Calculated properties

Zr4TaNbMo2N8 in Fmm2 by GGA-PBEsol -> distance from niobium to the furthest atom in its first coordination sphere 2.200 Å
Ti2CN in Cmmm, No. 65 by DFT-LDA -> DOS within ~0.4 eV of EF 0.323 states/eV per atom
Au2BiScO4 in P-3m1, on the lattice of Au2BiGaO4 by r2SCAN meta-GGA -> effective mass of electrons 0.44 m_0
ScNiBi in F-43m, on the lattice of ScNiSb by DFT-LDA -> net spin moment 0.00 μB per atom
RuCuAl12 in Amm2, No. 38 by DFT-LDA -> volume per atom 15.3 A^3/atom
AgInSTe in C2, No. 5, C2 atomic arrangement by PW91 (remark: doubtful: it includes the strain energy of another functional's geometry) -> E − E(I212121 ordering) 2.775 meV atom⁻¹
RuCo2PdSi8 in P4/mmm by GGA-PBE -> formation energy per atom -0.36 eV/atom
Ba3V2O7 in I4/mmm, No. 139 by PBE+U -> maximum spin magnetic moment on a single atom 0.990 Bohr magnetons